Calculated properties

When FeB$_{3}$ (space group C2/m) is calculated with r²SCAN, the volume is 7.4 Å³/atom.

We ran r²SCAN on Ni$_{7}$In$_{4}$Sn$_{3}$ (space group P6/m) and found that its volume is 17.0 Å³/atom.